Q: What does r2SCAN+rVV10 give for cerium-doped HfO2 in the polar Pca2_1 phase, Ce on 12.5% of cation sites ((111)-oriented film at -2% biaxial strain, single Hf28Ce4O64 special quasirandom structure)?
A: The density is 10.219 g/cm^3 and the effective polar optical phonon frequency is 303 cm⁻¹.